Hf2InC MAX phase (P63/mmc) by r²SCAN -> net magnetic moment 0.00 μB per atom
Cs3AlBi2(0 1 1) slab (P21/c, No. 14) by r²SCAN+rVV10 -> surface energy 0.23 J/m²